We ran r²SCAN+rVV10 on Sc₂CaI₆ [P1̄] and found that its largest spin moment within a sphere is 0.66 μB.
We ran r²SCAN+rVV10 on C6H8N10S2Zn [P-1] and found that its electrons per atom (filled shells, Zn 3d) is 9.9, its band centre from the valence band top (filled shells, Zn 3d) is -5.66 eV, its electrons per atom (filled shells, C 2p) is 2.6, its band centre from the valence band top (filled shells, C 2p) is -5.62 eV, its electrons per atom (filled shells, N 2p) is 3.5 and its band centre from the valence band top (filled shells, N 2p) is -5.06 eV.
We ran r²SCAN on Ga₂Zn₅Cu₅ [R3̄m] and found that its plasma frequency is 7.25 eV, its rms Fermi velocity is 11.6 ×10⁵ m/s, its resistivity times mean free path is 11.1 ×10⁻¹⁶ Ω m², its lowest plasma frequency is 6.06 eV, its highest plasma frequency is 7.78 eV and its resistivity times mean free path along best axis is 9.71 ×10⁻¹⁶ Ω m².
When gadolinium oxyselenide [P3̄m1] is calculated with r²SCAN, the mean Bader basin volume (Gd) is 15.5 Å³, the mean Bader basin volume (O) is 14.5 Å³ and the mean Bader basin volume (Se) is 30.2 Å³.